Simulation summary

| Crystal | Space group | Theory | Mean Br-site bond distance (CN = 2) [angstrom] |
|---|---|---|---|
| Br1 Mg1 Sb1 Te2 | C2/m | r2SCAN | 2.725 |